{"compound": "Co4PdNi3", "space_group": "C2/m", "system": "(010) surface, 5.0 Å film", "method": "PBEsol", "DOS within ~0.2 eV of EF [states/eV per atom]": 1.248, "degree of spin polarisation around EF [%]": -74.00, "maximum spin magnetic moment on a single atom [μ_B]": 1.956}
{"compound": "ZrNbCGe", "space_group": "No. 164", "system": "(11-20)-oriented surface, 6.5 Å thick", "method": "r2SCAN", "DOS within ~0.2 eV of EF [states/eV per atom]": 0.525}
{"compound": "Zr6Ga2Al", "system": "(10-10) film, ~13 Å thick, indexed on the ordered crystal's axes, outermost Ga replaced by Zn", "method": "r2SCAN", "DOS within ~0.2 eV of EF [states/eV per atom]": 1.400}
{"compound": "MnFeSi", "space_group": "P-62m", "system": "(10-10) surface, 21.8 Å film", "method": "HSEsol", "DOS within ~0.2 eV of EF [states/eV per atom]": 0.265, "degree of spin polarisation around EF [%]": -37.86, "maximum spin magnetic moment on a single atom [μ_B]": 3.825}
{"compound": "CaLa4Au5", "space_group": "No. 123", "method": "r2SCAN", "DOS within ~0.2 eV of EF [states/eV per atom]": 0.748}
{"compound": "Ca2Au2Zn", "space_group": "P4/mbm", "method": "PBEsol", "DOS within ~0.2 eV of EF [states/eV per atom]": 0.517}
{"compound": "BaMgAu", "system": "(101) film, ~12 Å thick, indexed on the ordered crystal's axes, outermost Au replaced by Si", "method": "HSE06", "DOS within ~0.2 eV of EF [states/eV per atom]": 0.544}
{"compound": "Sc2Ni2In", "space_group": "P4/mbm", "system": "(100) surface, 7.1 Å film", "method": "r2SCAN", "remark": "doubtful", "DOS within ~0.2 eV of EF [states/eV per atom]": 0.655}
{"compound": "LaYAuZn", "space_group": "P4mm", "system": "(110) surface, 5.1 Å film", "method": "SCAN+rVV10", "remark": "doubtful", "DOS within ~0.2 eV of EF [states/eV per atom]": 0.978}
{"compound": "YAu2Ga2", "space_group": "No. 129", "system": "(100)-oriented surface, 10.6 Å thick", "method": "r²SCAN+SOC", "DOS within ~0.2 eV of EF [states/eV per atom]": 0.477}
{"compound": "Heusler NbNi2Ga", "space_group": "No. 225", "method": "vdW-DF-cx", "DOS within ~0.2 eV of EF [states/eV per atom]": 0.629, "⟨vF⟩ [10⁵ m/s]": 3.205}
{"compound": "NiAu2", "space_group": "No. 139", "method": "PBEsol+SOC", "DOS within ~0.2 eV of EF [states/eV per atom]": 0.850}